Simulation summary

Li2NdCuOSeS (P4/nmm); r2SCAN+rVV10; E_form: -1.83 eV per atom
SrPdS2 (#141); r2SCAN+rVV10; net spin moment: 0.00 μ_B/atom
3C-silicon carbide; r2SCAN, quasi-harmonic to first order; mean linear thermal expansion coefficient at 300 K from r2SCAN: 2.5 10⁻⁶/K; average linear thermal expansion coefficient from 300 to 1000 K calculated with r2SCAN: 4.3 10⁻⁶/K; average Grüneisen parameter at 300 K (r2SCAN): 0.77; constant-volume thermal pressure coefficient at 300 K from the r2SCAN functional: 1.64 MPa/K; vs expt.: linear thermal expansion coefficient 4.5 10⁻⁶/K (β); SiC (phase not stated): Grüneisen parameter 0.76 (high-temperature value, thermal expansion)
CuMgSi3N5 (Cc); r2SCAN+rVV10; atomic volume: 10.2 Å³ per atom
LiVMoS4 (#51); r²SCAN; E_form: -1.18 eV per atom
TaPt2 (#71); r2SCAN with the RPA's correction; RPA-corrected mean E_vac for a set of vacancies: 2.31 eV
BeSnAs2 (#33); r²SCAN; bulk modulus K: 68 GPa
Pt3GaSi5 (#31); r²SCAN; modulus of elasticity in shear: 70 GPa; E: 181 GPa